We ran PBEsol on GaCuLaCa (space group F-43m) and found that its lowest Γ-point phonon frequency excluding acoustic modes (imaginary reported as negative) is 72.10 cm^-1.
We ran PBEsol on YIr4Ga6 (space group I-42m) and found that its lowest Γ-point phonon frequency excluding acoustic modes (imaginary reported as negative) is 63.92 cm^-1.
When WTa10 (space group C2/m) is calculated with PET-OMat-S (machine-learned potential), the lowest Γ-point phonon frequency excluding acoustic modes (imaginary reported as negative) is 81.32 cm^-1.
When SnPbSSe (space group R-3m) is calculated with MACE-MPA-0 (machine-learned potential), the lowest Γ-point phonon frequency excluding acoustic modes (imaginary reported as negative) is 16.49 cm^-1.
We ran PBEsol on Cs2RuO2Cl4 (space group I4/mmm) and found that its lowest Γ-point phonon frequency excluding acoustic modes (imaginary reported as negative) is -111.1 cm^-1.
We ran MACE-MPA-0 (machine-learned potential) on WK3S4 (space group I-43m) and found that its lowest Γ-point phonon frequency excluding acoustic modes (imaginary reported as negative) is 23.42 cm^-1.
When WHfMn2O8 (space group Cmmm) is calculated with PET-OMat-S (machine-learned potential) (remark: not the ground state), the lowest Γ-point phonon frequency excluding acoustic modes (imaginary reported as negative) is 90.81 cm^-1.
We ran MACE-MPA-0 (machine-learned potential) on CoMnGe (space group P-62m) and found that its lowest Γ-point phonon frequency excluding acoustic modes (imaginary reported as negative) is 108.2 cm^-1.
We ran PET-OMat-S (machine-learned potential) on CdZn4SeTe4 (space group Imm2) and found that its lowest Γ-point phonon frequency excluding acoustic modes (imaginary reported as negative) is 38.74 cm^-1.
When Ge3Si6C (space group R3m) is calculated with r²SCAN, the lowest Γ-point phonon frequency excluding acoustic modes (imaginary reported as negative) is 66.69 cm^-1.
When Pt3Te2 (space group R32) is calculated with PET-MAD-S 1.6 (machine-learned potential), the lowest Γ-point phonon frequency excluding acoustic modes (imaginary reported as negative) is 99.80 cm^-1.
We ran PBEsol on RbAlPH (space group P63mc) and found that its lowest Γ-point phonon frequency excluding acoustic modes (imaginary reported as negative) is 62.76 cm^-1.